r²SCAN shifted to the HSE06 gap run on La₂AlP₃ (C2/c) finished: refractive index at 589 nm in a direction 28° from the a axis = 3.85, refractive index at 589 nm at 33° to the c axis = 3.96, refractive index for 589 nm light polarised parallel to the b-axis = 4.13
r²SCAN+U shifted to the HSE06 gap run on Ag₂Co₂GeO₆ (C2/m) finished: n(589 nm, E ⊥ ab) = 2.30, refractive index for 589 nm light polarised parallel to the b-axis = 2.38, refractive index na at 589 nm = 2.41
r²SCAN+rVV10 shifted to the HSE06 gap run on Rb₂Y₂NpSe₆ (C2/m) finished: n(589 nm, E ⊥ ab) = 2.19, refractive index at 589 nm in a direction 8° from the a axis = 2.43, principal refractive index at 589 nm approximately along b* = 2.43
r²SCAN shifted to the HSE06 gap run on CsGd(SO₄)₂ (R32) finished: ordinary index no at 589 nm (E ⊥ c) = 1.54, refractive index for 589 nm light polarised parallel to the c-axis = 1.56
r²SCAN shifted to the HSE06 gap run on Sr₄Ta₂O₉ (P3̄c1) finished: ordinary index no at 589 nm (E ⊥ c) = 1.93, refractive index for 589 nm light polarised parallel to the c-axis = 1.87
r²SCAN+U shifted to the HSE06 gap run on Rb₄Fe₃F₁₂ (C2/m) finished: n(589 nm, E ⊥ ab) = 1.55, refractive index for 589 nm light polarised parallel to the b-axis = 1.57, refractive index na at 589 nm = 1.57
r²SCAN shifted to the HSE06 gap with spin–orbit coupling run on PbSe (P6₃/mmc) finished: ordinary index no at 589 nm (E ⊥ c) = 3.75, refractive index for 589 nm light polarised parallel to the c-axis = 5.44; vs measured: PbSe (rock salt, Fm-3m): refractive index 4.8 (300 K)
r²SCAN+rVV10 shifted to the HSE06 gap run on AuN₂Te (P1̄) finished: refractive index at 589 nm at 25° to the c axis = 2.26, refractive index at 589 nm for light polarized almost perpendicular to the bc plane = 4.26, index of refraction at 589 nm along a principal axis tilted 33° from b = 3.06
r²SCAN shifted to the HSE06 gap run on Li₃Tb₂YSe₆ (C2/m) finished: n(589 nm, E ⊥ ab) = 2.54, refractive index for 589 nm light polarised parallel to the b-axis = 2.68, refractive index na at 589 nm = 2.68
r²SCAN shifted to the HSE06 gap with spin–orbit coupling run on Ba₆Bi₂Al₁₂O₂₇ (R3) finished: ordinary index no at 589 nm (E ⊥ c) = 1.79, refractive index for 589 nm light polarised parallel to the c-axis = 1.80
r²SCAN+rVV10 shifted to the HSE06 gap run on Sb₂S₃ (P2₁/c) finished: refractive index for 589 nm light polarised parallel to the b-axis = 3.05, refractive index at 589 nm for light polarized almost perpendicular to the bc plane = 3.24, refractive index at 589 nm at 4° to the c axis = 3.41; vs measured: Sb2S3 (amorphous): refractive index 3.148 (at 633 nm, ellipsometry)
r²SCAN+rVV10 shifted to the HSE06 gap run on CH₅N₅O (Fdd2) finished: refractive index na at 589 nm = 1.70, refractive index for 589 nm light polarised parallel to the b-axis = 1.78, refractive index for 589 nm light polarised parallel to the c-axis = 1.57
r²SCAN shifted to the HSE06 gap run on Cd2(OH)3Cl (Pnma) finished: refractive index na at 589 nm = 1.71, refractive index for 589 nm light polarised parallel to the b-axis = 1.70, refractive index for 589 nm light polarised parallel to the c-axis = 1.72
r²SCAN+U shifted to the HSE06 gap run on Ca₂CrO₄ (Pna2₁) finished: refractive index na at 589 nm = 2.00, refractive index for 589 nm light polarised parallel to the b-axis = 2.02, refractive index for 589 nm light polarised parallel to the c-axis = 1.99
r²SCAN shifted to the HSE06 gap with spin–orbit coupling run on Cs₂Sr₂BiAs (P4mm) finished: ordinary index no at 589 nm (E ⊥ c) = 3.10, refractive index for 589 nm light polarised parallel to the c-axis = 3.31
r²SCAN shifted to the HSE06 gap run on Ag₂SiP₂ (I4̄2d) finished: ordinary index no at 589 nm (E ⊥ c) = 4.24, refractive index for 589 nm light polarised parallel to the c-axis = 4.18
r²SCAN+U shifted to the HSE06 gap run on Ag₂MnF₈ (C2/m) finished: refractive index for 589 nm light polarised parallel to the b-axis = 1.95, refractive index at 589 nm in a direction 43° from the a axis = 2.03, refractive index at 589 nm at 38° to the c axis = 2.23
r²SCAN+rVV10 shifted to the HSE06 gap run on C9H13NO2S (P21) finished: refractive index at 589 nm in a direction 15° from the a axis = 1.62, refractive index for 589 nm light polarised parallel to the b-axis = 1.75, refractive index at 589 nm at 21° to the c axis = 1.87
r²SCAN+U shifted to the HSE06 gap run on MgVP₂O₇ (P1̄) finished: refractive index at 589 nm at 23° to the c axis = 1.68, index of refraction at 589 nm along a principal axis tilted 27° from b = 1.70, refractive index at 589 nm in a direction 16° from the a axis = 1.72
r²SCAN+rVV10 shifted to the HSE06 gap run on KLiMgBr₄ (P2₁/m) finished: refractive index for 589 nm light polarised parallel to the b-axis = 1.72, refractive index at 589 nm at 16° to the c axis = 1.73, refractive index at 589 nm in a direction 28° from the a axis = 1.74
r²SCAN+rVV10 shifted to the HSE06 gap run on Ba₂ZnS₃ (Pnma) finished: refractive index na at 589 nm = 2.32, refractive index for 589 nm light polarised parallel to the b-axis = 2.37, refractive index for 589 nm light polarised parallel to the c-axis = 2.33
r²SCAN shifted to the HSE06 gap with spin–orbit coupling run on Ag3Bi3SnS8 (R-3m) finished: ordinary index no at 589 nm (E ⊥ c) = 4.57, refractive index for 589 nm light polarised parallel to the c-axis = 4.41
r²SCAN+rVV10 shifted to the HSE06 gap run on POF₃ (P3̄m1) finished: ordinary index no at 589 nm (E ⊥ c) = 1.39, refractive index for 589 nm light polarised parallel to the c-axis = 1.44
r²SCAN+rVV10 shifted to the HSE06 gap run on TlLuTe₂ (R3̄m) finished: ordinary index no at 589 nm (E ⊥ c) = 3.37, refractive index for 589 nm light polarised parallel to the c-axis = 3.47